Computed values

compound; space group; theory; result
Sc₄MgHf; P4/mmm; DFT (r2SCAN); "principal EFG component Vzz at the Mg site -0.56 ×10²¹ V/m²; asymmetry parameter η of the Mg EFG tensor 0.00; abs(CQ) for Mg 2.71 MHz; highest Mg NQR frequency 0.814 MHz; principal EFG component Vzz at the Hf site 11.1 ×10²¹ V/m²; asymmetry parameter η of the Hf EFG tensor 0.00"
Ca₂RuAuN; P4/mmm; DFT (r2SCAN); "principal EFG component Vzz at the Ca site -3.82 ×10²¹ V/m²; asymmetry parameter η of the Ca EFG tensor 0.69; abs(CQ) for Ca 3.77 MHz; highest Ca NQR frequency 0.767 MHz; principal EFG component Vzz at the Ru site -24.9 ×10²¹ V/m²; asymmetry parameter η of the Ru EFG tensor 0.00"